DFT results

Calculations on Ag2 Mg1 Se4 Ti1 in I-4 with r2SCAN yield a hole effective mass (harmonic mean over directions) of 1.000 m0, a G_VRH of 10.86 GPa, a modulus of elasticity (Hill average) of 30.44 GPa, an elastic constant C11 of 63.74 GPa and an elastic constant C12 of 46.22 GPa.
Calculations on Ca1 Mn1 O6 Si2 in R-3 with PBEsol+DMFT yield a calculated band gap Eg of 3.52 eV.
With HSE06, we obtain for YCu3As2 in P-3m1 (on the lattice of YCu3P2) a calculated band gap Eg of 0.00 eV.
Calculations on Cu1 Ni3 Si2 in P6/mmm with AM05 yield an average volume per atom of 12.6 Å3/atom.
With HSE06, we obtain for ordered CuInS1.5Te0.5 in C2 a calculated band gap Eg of 1.06 eV.
With PBEsol+D3(BJ), we obtain for Al1 B1 P2 in Pmc21 (remark: doubtful: it includes the strain energy of another functional's geometry) a ΔH_mix relative to BP (P63mc) and AlP (P63mc) of 204.8 meV atom⁻¹.
With AM05, we obtain for Ge in Cmmm a density of electronic states g(E) within roughly 0.4 eV on either side of the Fermi level of 0.400 states/eV per atom.
With PBEsol, we obtain for Pt4 Ru2 Sc1 Zr5 in I4mm a density of electronic states g(E) within roughly 0.4 eV on either side of the Fermi level of 0.713 states/eV per atom, a max. Γ phonon freq. (computed cell) of 256.1 cm-1 and a ΔH_mix relative to Sc3RuPt2 (P4/mmm) and Zr3RuPt2 (P4/mmm) of -1.935 meV atom⁻¹.
With SOGGA, we obtain for Cd2 Hg4 S1 Te5 in P3m1 (uniaxial strain ε = +0.5% along [1-100]) an average volume per atom of 32.5 Å3/atom.
With HSE06, we obtain for Sn1 Ti2 in P63/mmc a lowest ω_opt(Γ) (< 0 if imaginary) of 84.77 cm-1.
With LDA, we obtain for ordered In0.5Ga0.5S in R3m (uniaxial strain ε = -0.5% along [0001]) an average volume per atom of 22.6 Å3/atom.
With PBEsol, we obtain for Si2 Sr1 Y1 in Amm2 an average volume per atom of 23.7 Å3/atom.